formula & system & functional & remark & result \\
\hline
amorphous SiO$_2$ surface bearing 4.1 OH groups per nm² & RuO4 adsorbed, 1.45 nm² periodic slab model & transition-state theory on r2SCAN+rVV10 & not checked against measurements; one patch of a glass that a learned potential made; the slab has a lower form & molecular desorption activation energy from the local Arrhenius slope at 250 °C 0.53 eV; log10 of the prefactor of molecular desorption in s⁻¹ at 250 °C 15.2; log10 of the rate constant for non-dissociative desorption in s⁻¹ at 150 °C 8.9; log10 of the rate constant for non-dissociative desorption in s⁻¹ at 250 °C 10.1; log10 of the rate constant for non-dissociative desorption in s⁻¹ at 350 °C 10.9; log10 of the rate constant for non-dissociative desorption in s⁻¹ at 450 °C 11.5 \\
amorphous Si$_3$N$_4$ with surface densities of 4.3 NH$_2$ and 4.3 NH per nm² & HfCl4 adsorbed on a full inhibitor layer of butyltrihydroxysilane (bound by Si(nBu)(OH)3 + NH2* → SiC4H11O3* + NH3; 3.4 per nm²), 1.16 nm² periodic slab model & transition-state theory on rev-vdW-DF2//r2SCAN+rVV10 & not checked against measurements; it binds more strongly between the inhibitors; one patch of a glass that a learned potential made; rates may be too high at low temperature; the slab has a lower form; with estimated vibrations & molecular desorption activation energy from the local Arrhenius slope at 250 °C 0.72 eV; log10 of the rate constant for non-dissociative desorption in s⁻¹ at 150 °C 10.2; log10 of the rate constant for non-dissociative desorption in s⁻¹ at 250 °C 11.9; log10 of the rate constant for non-dissociative desorption in s⁻¹ at 350 °C 13.0 \\
unpassivated a-Al$_2$O$_3$ slab without adsorbates & (dimethylamino)trimethylsilane adsorbed, 1.11 nm² periodic slab model & transition-state theory on r2SCAN+rVV10 & one patch of a glass that a learned potential made & molecular desorption activation energy from the local Arrhenius slope at 250 °C 1.80 eV; log10 of the prefactor of molecular desorption in s⁻¹ at 250 °C 19.1; log10 of the rate constant for non-dissociative desorption in s⁻¹ at 150 °C -2.4; log10 of the rate constant for non-dissociative desorption in s⁻¹ at 250 °C 1.8; log10 of the rate constant for non-dissociative desorption in s⁻¹ at 350 °C 4.5; log10 of the rate constant for non-dissociative desorption in s⁻¹ at 450 °C 6.5 \\
Cu (111), bare & Co(CO)3(NO) adsorbed, 0.88 nm² periodic slab model & transition-state theory on r2SCAN+rVV10 & - & molecular desorption activation energy from the local Arrhenius slope at 250 °C 1.07 eV; log10 of the prefactor of molecular desorption in s⁻¹ at 250 °C 18.2; log10 of the rate constant for non-dissociative desorption in s⁻¹ at 150 °C 5.4; log10 of the rate constant for non-dissociative desorption in s⁻¹ at 250 °C 7.9; log10 of the rate constant for non-dissociative desorption in s⁻¹ at 350 °C 9.5; log10 of the rate constant for non-dissociative desorption in s⁻¹ at 450 °C 10.7 \\
amorphous HfO$_2$ surface bearing 6.7 OH groups per nm² & HfCl4 adsorbed on a full inhibitor layer of acetic acid (bound by AcOH + OH* → C2H3O2* + H2O; 6.7 per nm²), 1.19 nm² periodic slab model & transition-state theory on rev-vdW-DF2//r2SCAN+rVV10 & not checked against measurements; one patch of a glass that a learned potential made; with estimated vibrations & molecular desorption activation energy from the local Arrhenius slope at 250 °C 1.26 eV; log10 of the rate constant for non-dissociative desorption in s⁻¹ at 150 °C 3.6; log10 of the rate constant for non-dissociative desorption in s⁻¹ at 250 °C 6.5; log10 of the rate constant for non-dissociative desorption in s⁻¹ at 350 °C 8.4 \\
W (110), bare & MoCl5 adsorbed on a full inhibitor layer of 3-hexyne (bound by hexyne → C6H9* + ½ H2; 3.4 per nm²), less one molecule per cell,, 1.48 nm² periodic slab model & transition-state theory on r2SCAN+rVV10 & not checked against measurements; with estimated vibrations & molecular desorption activation energy from the local Arrhenius slope at 400 °C 4.81 eV; log10 of the prefactor of molecular desorption in s⁻¹ at 400 °C 18.7; log10 of the rate constant for non-dissociative desorption in s⁻¹ at 250 °C -27.7; log10 of the rate constant for non-dissociative desorption in s⁻¹ at 400 °C -17.3; log10 of the rate constant for non-dissociative desorption in s⁻¹ at 550 °C -10.8 \\
Ru (0001), bare & MoO2Cl2 adsorbed on a full inhibitor layer of butanal (bound by butanal → C4H7O* + ½ H2; 3.8 per nm²), less one molecule per cell,, 1.57 nm² periodic slab model & transition-state theory on r2SCAN+rVV10 & not checked against measurements; with estimated vibrations & molecular desorption activation energy from the local Arrhenius slope at 400 °C 3.15 eV; log10 of the prefactor of molecular desorption in s⁻¹ at 400 °C 17.4; log10 of the rate constant for non-dissociative desorption in s⁻¹ at 250 °C -13.0; log10 of the rate constant for non-dissociative desorption in s⁻¹ at 400 °C -6.2; log10 of the rate constant for non-dissociative desorption in s⁻¹ at 550 °C -1.9 \\
clean (100)-oriented TiN surface & RuO4 adsorbed on a full inhibitor layer of ethanol (bound by EtOH → C2H5O* + ½ H2; 6.7 per nm²), 1.78 nm² periodic slab model & transition-state theory on r2SCAN+rVV10 & not checked against measurements; its electronic state is in doubt; the adsorbed precursor is ionized, so this holds only at about one per cell; with estimated vibrations & molecular desorption activation energy from the local Arrhenius slope at 250 °C 0.98 eV; log10 of the prefactor of molecular desorption in s⁻¹ at 250 °C 15.4; log10 of the rate constant for non-dissociative desorption in s⁻¹ at 150 °C 3.7; log10 of the rate constant for non-dissociative desorption in s⁻¹ at 250 °C 6.0; log10 of the rate constant for non-dissociative desorption in s⁻¹ at 350 °C 7.5 \\
unpassivated, adsorbate-free p(2x2) Si(100) with asymmetric surface dimers & PH3 adsorbed, 1.18 nm² periodic slab model & transition-state theory on rev-vdW-DF2//r2SCAN+rVV10 & this method missed its lab check on desorption & molecular desorption activation energy from the local Arrhenius slope at 250 °C 1.00 eV; log10 of the rate constant for non-dissociative desorption in s⁻¹ at 150 °C 3.7; log10 of the rate constant for non-dissociative desorption in s⁻¹ at 250 °C 6.0; log10 of the rate constant for non-dissociative desorption in s⁻¹ at 350 °C 7.5; log10 of the rate constant for non-dissociative desorption in s⁻¹ at 450 °C 8.6 \\